A neutral Cu vacancy (site 2 of 3) in η2-AlCu [C2/m] (30-atom cell) was studied in PBEsol+D3(BJ), where its N(E) within ~0.4 eV of EF equals 0.212 states/eV per atom.

A neutral Al-site vacancy (VAl) in Sc₃CoAl₃Sn₂ [P31m] (27-atom host supercell) was studied in r2SCAN+rVV10, where its N(E) within ~0.4 eV of EF equals 0.383 states/eV per atom.

Ge₅Se₆ [C2/m] was studied in DFT-LDA, where its N(E) within ~0.4 eV of EF equals 0.419 states/eV per atom.

Within DFT-LDA, Cd substituting for Cu in Pd5AuCu2 [I4/mmm] (25% Cd) is found to have a N(E) within ~0.4 eV of EF of 0.859 states/eV per atom.

BaIr2RhGa4 [R-3m] was studied in r2SCAN meta-GGA, where its N(E) within ~0.4 eV of EF equals 0.413 states/eV per atom.

Within HSE06 hybrid DFT, Sb substituting for Ge (site 2 of 5) in Sn2Ge5 [P-1] (1 in 20) is found to have a N(E) within ~0.4 eV of EF of 0.149 states/eV per atom.

Ni incorporated on the Pt sublattice (NiPt) in CrPt₄PdP [P4/mmm] (sublattice concentration 1/16) was studied in r2SCAN meta-GGA, where its N(E) within ~0.4 eV of EF equals 0.618 states/eV per atom, its spin polarisation near the Fermi level equals 66.43 %, its total magnetization of the cell equals 13.65 Bohr magnetons and its maximum local spin moment equals 3.425 Bohr magnetons.

Au incorporated on the Ir sublattice (AuIr) in Hf₅Ir₃ [P6₃/mcm] (8.33% Au-doped) was studied in r2SCAN meta-GGA, where its N(E) within ~0.4 eV of EF equals 0.814 states/eV per atom.

Within r2SCAN meta-GGA, Zr₄GaSb [P4/mcc] is found to have a N(E) within ~0.4 eV of EF of 0.635 states/eV per atom.

Within LDA+U, Y2Pd6In [P-3m1] is found to have a N(E) within ~0.4 eV of EF of 0.382 states/eV per atom.

Within HSE06 hybrid DFT, Cd incorporated on the vanadium sublattice (Cd_V) in D022 vanadium trialuminide [I4/mmm] (sublattice concentration 1/9) is found to have a N(E) within ~0.4 eV of EF of 0.177 states/eV per atom.

Within HSE06 hybrid DFT, Sr₃InO [Pm3̄m] (remark: doubtful: the cells may be in different spin or electronic states, so their differences needn't come from the stated change) is found to have a N(E) within ~0.4 eV of EF of 0.554 states/eV per atom.

Within HSE06 hybrid DFT, Y₈InSn₅ [I4̄] is found to have a N(E) within ~0.4 eV of EF of 0.392 states/eV per atom.

aluminum monotelluride [Fm3̄m] was studied in r2SCAN meta-GGA, where its N(E) within ~0.4 eV of EF equals 0.411 states/eV per atom.

Within r2SCAN+rVV10, a neutral Co vacancy in SrCoGe2 [R-3m] (32-atom cell) is found to have a N(E) within ~0.4 eV of EF of 0.494 states/eV per atom, a spin polarisation near the Fermi level of -34.75 % and a maximum local spin moment of 1.018 Bohr magnetons.

Au incorporated on the Pd sublattice (AuPd) in CsCl-type ScPd (sublattice concentration 1/16) was studied in HSE06 hybrid DFT, where its N(E) within ~0.4 eV of EF equals 0.505 states/eV per atom.

Within LDA+SOC, Mo incorporated on the vanadium sublattice (Mo_V) in TiAl3-type VPd₃ (20% Mo-doped) is found to have a N(E) within ~0.4 eV of EF of 0.944 states/eV per atom, a total magnetization of the cell of 1.522 Bohr magnetons, a maximum local spin moment of 0.367 Bohr magnetons and a maximum absolute local orbital moment of 0.007 Bohr magnetons.

Within DFT (PBEsol), a neutral Zr vacancy (site 2 of 4) in Zr4Mo4CN7 [Pm] (32-atom cell) is found to have a N(E) within ~0.4 eV of EF of 0.355 states/eV per atom.

Within r2SCAN meta-GGA, a neutral Ag-site vacancy (VAg) in AgNiPtO₄ [Imma] (28-atom host supercell) is found to have a N(E) within ~0.4 eV of EF of 0.284 states/eV per atom, a spin polarisation near the Fermi level of 58.70 %, a total magnetization of the cell of 3 Bohr magnetons and a maximum local spin moment of 0.969 Bohr magnetons.

Cu substituting for Pt in Mg6PtGa2 [P-62m] (25% Cu) was studied in PBEsol+SOC, where its N(E) within ~0.4 eV of EF equals 0.346 states/eV per atom.

Within r2SCAN meta-GGA, TaV₃Mo₂Os₂ [Pn3̄m] is found to have a N(E) within ~0.4 eV of EF of 0.491 states/eV per atom and a mixing energy relative to Ta₂MoOs and V₂MoOs in the Fm3̄m structure of 43.33 meV/atom.

Within r2SCAN+SOC, IrCu2Al9 [P4/mmm] is found to have a N(E) within ~0.4 eV of EF of 0.317 states/eV per atom.

A neutral Ag-site vacancy (VAg) in NiAgIn₄ [P4/mmm] (24-atom host supercell) was studied in DFT-LDA, where its N(E) within ~0.4 eV of EF equals 0.450 states/eV per atom.

Within HSEsol, Zr incorporated on the Hf sublattice (ZrHf) in ScHfCoZn [P4mm] (25% Zr-doped) is found to have a N(E) within ~0.4 eV of EF of 0.452 states/eV per atom and a spin polarisation near the Fermi level of 12.13 %.